Q: What does PET-OMat-S (machine-learned potential) give for rhombohedral Al4BAs3Sb2 (space group R3m)?
A: The cell volume per atom is 24.3 Å³/atom.